Calculations on a Ga atom (bonded to 5 O; 3.34 Å from the defect) at two interstitial H from a split H2 (charge 0; as one H on metal and a hydroxyl; the metals nearest to either H are Zn at 1.7 Å, Zn at 1.7 Å, Zn at 2.3 Å, Ga at 2.4 Å and Ga at 2.6 Å) in amorphous InGaZnO4 of low density (5.53 g/cm³) with HSE06 on r²SCAN geometries (remark: such values missed their lab check; a learned potential made the glass) yield a ⁷¹Ga QCC (C_Q) of 18.6 MHz.
Calculations on a Ga atom (bonded to 4 O; 3.41 Å from the defect) at an O vacancy holding one H (charge +1; as H on metal; the missing O was bonded to 1 In and 2 Ga; nearest metals Ga at 1.8 Å, In at 2.2 Å, Ga at 2.5 Å, Ga at 3.4 Å and Ga at 3.8 Å) in amorphous 2:3:1 indium-gallium-zinc oxide with r2SCAN (remark: such values missed their lab check; a learned potential made the glass) yield a ⁷¹Ga QCC (C_Q) of 7.6 MHz and an EFG asymmetry parameter η of 0.62.
Calculations on a Ga atom (bonded to 4 O; 2.29 Å from the defect) at interstitial H (charge +1; as a hydroxyl; nearest metals Ga at 2.3 Å, In at 2.6 Å, Ga at 2.8 Å, Ga at 2.8 Å and Ga at 2.9 Å) in amorphous 1:2:1 indium-gallium-zinc oxide with HSE06 on r²SCAN geometries (remark: such values missed their lab check; a learned potential made the glass) yield a ⁷¹Ga QCC (C_Q) of -21.0 MHz.
Calculations on a Ga atom (bonded to 5 O; to 4 O without the defect; 3.72 Å from the defect) at an O vacancy holding one H (charge +1; as H on metal; the missing O was bonded to 3 Ga; nearest metals Ga at 1.7 Å, Ga at 2.1 Å, Ga at 2.3 Å, Ga at 3.3 Å and Ga at 3.3 Å) in amorphous Ga2O3 with r2SCAN (remark: such values missed their lab check; a learned potential made the glass) yield a ⁷¹Ga QCC (C_Q) of -17.9 MHz and an EFG asymmetry parameter η of 0.19.
With LAK on r²SCAN geometries, we obtain for a Ga atom (bonded to 4 O; 2.82 Å from the defect) at an O vacancy (charge 0; the missing O was bonded to 3 Ga and 1 Zn; nearest metals Ga at 1.4 Å, Ga at 1.8 Å, Zn at 2.6 Å, Ga at 2.8 Å and Ga at 3.5 Å) in amorphous GaZnO_x (Ga/Zn = 5/1) (remark: such values missed their lab check; a learned potential made the glass; includes a lasting rearrangement of the glass) a ⁷¹Ga QCC (C_Q) of 23.7 MHz.
With HSE06 on r²SCAN geometries, we obtain for a Ga atom (bonded to 4 O; 3.43 Å from the defect) at an O vacancy (charge +2; the missing O was bonded to 2 In and 1 Ga; nearest metals Ga at 2.0 Å, In at 2.5 Å, In at 3.0 Å, In at 3.2 Å and Ga at 3.4 Å) in amorphous In-Ga oxide (In:Ga = 3:1) (remark: such values missed their lab check; a learned potential made the glass; includes a lasting rearrangement of the glass) a ⁷¹Ga QCC (C_Q) of 20.6 MHz.
Calculations on a Ga atom (bonded to 4 O at 1.79 to 1.89 Å) in amorphous InGaO_x (In/Ga = 1/5) (melt-quench model no. 4, without defects) with r²SCAN with semicore states (remark: such values missed their lab check; a learned potential made the glass) yield a ⁷¹Ga QCC (C_Q) of 21.0 MHz.
With r2SCAN, we obtain for a Ga atom (neighbours O at 1.84, 1.88, 2.05 and 2.08 Å; H at 1.63 Å; nearest metal Zn at 2.89 Å; 1.63 Å from the defect) at an O vacancy holding two H (charge 0; as two H on metals; the missing O was bonded to 2 Ga and 2 Zn; nearest metals Zn at 1.9 Å, Ga at 2.0 Å, Ga at 2.1 Å, Zn at 2.4 Å and Zn at 3.4 Å) in amorphous 1:3:2 indium-gallium-zinc oxide (remark: such values missed their lab check; a learned potential made the glass) a ⁷¹Ga QCC (C_Q) of 16.6 MHz and an EFG asymmetry parameter η of 0.11.
Calculations on a Ga atom (bonded to 4 O at 1.83 to 1.90 Å) in amorphous 1:4:1 indium-gallium-zinc oxide (melt-quench model no. 8, without defects) with r²SCAN with semicore states (remark: such values missed their lab check; a learned potential made the glass) yield a ⁷¹Ga QCC (C_Q) of 12.9 MHz.
Calculations on a Ga atom (bonded to 4 O; 3.94 Å from the defect) at an O vacancy holding one H (charge +1; as H on metal; the missing O was bonded to 1 In and 2 Ga; nearest metals Ga at 1.8 Å, Ga at 2.0 Å, In at 2.6 Å, In at 3.3 Å and In at 3.3 Å) in amorphous InGaO_x (In/Ga = 2/1) with LAK on r²SCAN geometries (remark: such values missed their lab check; a learned potential made the glass) yield a ⁷¹Ga QCC (C_Q) of 28.8 MHz.
Calculations on a Ga atom (bonded to 4 O; to 5 O without the defect; 3.90 Å from the defect) at an O vacancy holding one H (charge -1; as H on metal; the missing O was bonded to 2 In and 2 Ga; nearest metals Ga at 1.7 Å, Ga at 1.9 Å, In at 2.9 Å, In at 3.4 Å and In at 3.4 Å) in amorphous 3:2:1 indium-gallium-zinc oxide with HSE06 on r²SCAN geometries (remark: such values missed their lab check; a learned potential made the glass; it may ionize in a larger cell; metals trap two of the electrons, and in HSE06 such forms are almost never as stable as charge +1; includes a lasting rearrangement of the glass) yield a ⁷¹Ga QCC (C_Q) of 23.2 MHz.
Calculations on a Ga atom (bonded to 4 O; 3.00 Å from the defect) at interstitial H (charge +1; as a hydroxyl; nearest metals Zn at 2.2 Å, Ga at 2.5 Å, Zn at 2.5 Å, Zn at 2.9 Å and Ga at 3.0 Å) in amorphous GaZnO_x (Ga/Zn = 1/2) with LAK on r²SCAN geometries (remark: such values missed their lab check; a learned potential made the glass) yield a ⁷¹Ga QCC (C_Q) of -12.2 MHz.